Computed values

Formula, Symmetry, Theory, Result
Ti5TaC6, C2/m, r2SCAN, density 6.61 g/cm3; formation energy with respect to competing phases -3 meV/atom; E_coh 7.40 eV/atom; DOS at the Fermi level 0.18 per eV per atom
KC7Bi3, P6/m, r2SCAN+rVV10, density 5.99 g/cm3; E_coh 5.73 eV/atom; DOS at the Fermi level 0.24 per eV per atom
Hg4CdTe5, P21, PBEsol, density 6.70 g/cm3; formation energy with respect to competing phases 37 meV/atom
Sc12Co6In, Im-3, r2SCAN, density 4.60 g/cm3; formation energy with respect to competing phases 47 meV/atom; E_coh 4.38 eV/atom; DOS at the Fermi level 0.67 per eV per atom
AgCd4InTe2Se4, C2, r2SCAN+rVV10, density 5.73 g/cm3; formation energy with respect to competing phases 27 meV/atom; E_coh 2.81 eV/atom
ZnBeSe2, Pmc21, r2SCAN, density 4.86 g/cm3; formation energy with respect to competing phases 23 meV/atom; E_coh 3.45 eV/atom
Ba3Ta4O12, P4/mmm, r2SCAN, density 8.40 g/cm3; formation energy with respect to competing phases 32 meV/atom; E_coh 6.99 eV/atom; DOS at the Fermi level 0.14 per eV per atom
In4TeSe5, P1, r2SCAN, density 5.75 g/cm3; formation energy with respect to competing phases 46 meV/atom; E_coh 3.06 eV/atom
CsCuTe, Cmcm, r2SCAN+rVV10, density 4.58 g/cm3; formation energy with respect to competing phases 131 meV/atom; E_coh 3.08 eV/atom
SrNi7Al8, R-3m, r2SCAN, density 5.21 g/cm3; formation energy with respect to competing phases 40 meV/atom; E_coh 4.52 eV/atom; DOS at the Fermi level 0.45 per eV per atom
Cs3BiO, P31, r2SCAN+rVV10, density 5.20 g/cm3; formation energy with respect to competing phases 7 meV/atom; E_coh 2.55 eV/atom
In7SnGe7BO28, P1, r2SCAN, density 5.71 g/cm3; E_coh 4.83 eV/atom
NaAlGeTe4, I-4, r2SCAN+rVV10, density 4.47 g/cm3; formation energy with respect to competing phases 32 meV/atom; E_coh 3.17 eV/atom
Zr2Be4H3, P6/mmm, r2SCAN, density 4.46 g/cm3; formation energy with respect to competing phases 119 meV/atom; E_coh 4.06 eV/atom; DOS at the Fermi level 0.18 per eV per atom
Zr3Si2S, Pmmn, r2SCAN, density 5.65 g/cm3; E_coh 6.10 eV/atom; DOS at the Fermi level 0.374 per eV per atom
LiCuSi2B12, P-1, r2SCAN, density 3.00 g/cm3; formation energy with respect to competing phases 29 meV/atom; E_coh 5.67 eV/atom